Simulation summary

Compound & Space group & System & Theory & Remark & Maximum power factor per unit relaxation time (PF/τ) at room temperature [×10¹⁰ W/(m K² s)] & Maximum power factor per unit relaxation time (PF/τ) at 600 K [×10¹⁰ W/(m K² s)] & Maximum power factor per unit relaxation time (PF/τ) at 900 K [×10¹⁰ W/(m K² s)] \\
\hline
B12MgSi2 & Pnma, No. 62 & conduction electrons & r²SCAN+SOC & - & 7.2 & 21 & 38 \\
Ge2H2Na2O8Sn & P-1, No. 2 & holes & HSE06+SOC & The holes are so heavy that they may hop rather than move in bands, which the calculation assumes & 4.1 & 4.2 & 5.8 \\
magnesium hexafluorogermanate & Fm-3m, No. 225 & holes & HSE06+SOC & - & 37 & 51 & 54 \\
Sn3GeO8 & Immm & holes & r²SCAN+SOC & - & 4.8 & 13 & 23 \\